Calculated properties

| Compound | Symmetry | Case | Method | Remark | Result |
|---|---|---|---|---|---|
| beta-Ga2O3 | C2/m, monoclinic | lithium–hydrogen defect pair (Li(Ga)–H(i)), charge -1, on the Ga site with 4 O at 1.84 to 1.87 Å, atom: O with 1 H at 0.97 Å, 2 Ga at 1.99 Å and 1 Li at 2.05 Å, 1.0 Å from the defect | r²SCAN | - | ground-state partial charge on oxygen from Bader analysis -1.32 e; change in O Bader charge relative to the perfect crystal -0.02 e |
| amorphous oxide of Ga and Zn in the atomic ratio 5:1 | - | Ga atom (with a share of the trapped electrons; neighbours O at 1.87, 1.94, 1.95 and 2.03 Å; nearest metal Ga at 2.47 Å; 4.9 Å from the defect) at interstitial H (charge -1; as a hydroxyl; nearest metals Ga at 2.3 Å, Zn at 2.4 Å, Ga at 2.6 Å, Ga at 3.1 Å and Zn at 3.2 Å) | r²SCAN | a learned potential made the glass; metals trap two of the electrons | number of s electrons gained within the atom's sphere on introducing the defect 0.05 |
| t-Hf0.5Zr0.5O2 (001) slab in vacuum (P42/nmc, 8 cation layers) | - | Miller indices referred to a 3.6 × 3.6 × 5.2 Å cell, alternating Hf and Zr planes, 2 O each replaced by 2 F per surface per 26 Å² cell | r2SCAN+rVV10 | not checked against measurements; it may have no barrier to the lower form; only metastable | average bond length d_avg of F coordinated to 2 metal atoms at the surface with lower E_vac 2.10 Å; average net charge from Bader partitioning for fluorine bonded to 2 cations at the surface with the lower vacuum energy level -0.74 e; average bond length d_avg of O coordinated to 2 metal atoms at the surface with lower E_vac 1.93 Å; average net charge from Bader partitioning for oxygen bonded to 2 cations at the surface with the lower vacuum energy level -1.15 e |
| Li-Hf co-doped h-BN-like AlN (12.5% Li, 25% Hf of cation sites), constrained to be planar | - | stress-free, Al30Hf12Li6N48 SQS supercell, one configuration | r²SCAN | the same calculation in HSE06 missed its lab check | theoretical bandgap (counting any defect levels) 1.95 eV |
| (2×1)-reconstructed Si0.5Ge0.5(100) surface with every dimer atom capped by a single H | - | recoil ejection of SiH from the surface, kick away from the surface along its normal, on SiH as a whole, 2 Si-Si and 1 Si-Ge anchoring bonds, Si 1.54 Å below the topmost atom, 1.22 nm² cell, 0 K | r2SCAN molecular dynamics | not checked against measurements | estimated residual outward kinetic energy of SiH after escape, for a recoil energy of 9.431 eV 0.69 eV; estimated residual outward kinetic energy of SiH after escape, for a recoil energy of 10.02 eV 1.74 eV |
| aqueous conversion of [Ni(C2H3O2)3(H2O)3]⁻ (octahedral, triplet, ligand bound by 3 carboxyl O) to [Ni(C2H3O2)3(H2O)2]⁻ (octahedral, triplet, ligand bound by 4 carboxyl O) | - | balanced by liquid water; ligand, in any protonation state: acetate | ωB97M-V/SMD//B3LYP-D4 with no outer waters | not checked against measurements | Gibbs energy change under standard-state conditions at 25 °C -2.6 kJ mol⁻¹ |
| scission of the Si-N bond of Si(OH)F2-NHSiH3 (a Si3N4 model cluster) by H2F3⁻ in aqueous solution | - | 3 added explicit waters, c(etchant) = 1 mol/L, along the associative path | PBE0-D3(BJ)/SMD//B3LYP-D4 | this method missed its lab check | free energy of the pre-reaction complex with respect to the isolated reactants at 25 °C 10.8 kJ mol⁻¹; Gibbs free energy of the first transition state (Si-F bond formation) relative to the separated reactants at 25 °C 31.5 kJ mol⁻¹; Gibbs energy change from the separated reactants to the first intermediate (adduct) at 25 °C 2.8 kJ mol⁻¹; Gibbs free energy of TS2 (2 H transfers) relative to the separated reactants at 25 °C 8.7 kJ mol⁻¹; Gibbs free energy change from the separated reactants to the second intermediate, an adduct, at 25 °C -12.6 kJ mol⁻¹; ΔG of the product complex vs. separated reactants (25 °C) -45.0 kJ mol⁻¹ |
| the gas-phase protolysis WH(O)2Cl + H2 → WH2(O)2 + HCl | - | - | ωB97X-D3(BJ) | - | internuclear separation of the reacting W–Cl bond in the first reactant 2.26 Å; Mayer bond order (MBO) of the reactive W–Cl bond in the first reactant 1.08; Hirshfeld atomic charge on tungsten in reactant 1 0.77 e; reacting H–H bond distance in reactant 2 0.76 Å; MBO of the reacting H–H bond in reactant 2 1.00 |